First-principles data

We ran hybrid DFT (HSE06) on C14H18Cu2N2O14 (space group No. 2) and found that its maximum absolute local magnetic moment on Cu (atomic-sphere integration) is 0.76 Bohr magnetons. We ran hybrid DFT (HSE06) on TiFeIrGa (space group No. 216) and found that its maximum absolute local magnetic moment on Fe (atomic-sphere integration) is 0.81 Bohr magnetons. When TaNiTe2 (space group No. 156) is calculated with hybrid DFT (HSE06), the maximum absolute local magnetic moment on Ta (atomic-sphere integration) is 0.40 Bohr magnetons. We ran hybrid DFT (HSE06) on SrMnF4 (space group No. 140) and found that its maximum absolute local magnetic moment on Mn (atomic-sphere integration) is 4.23 Bohr magnetons.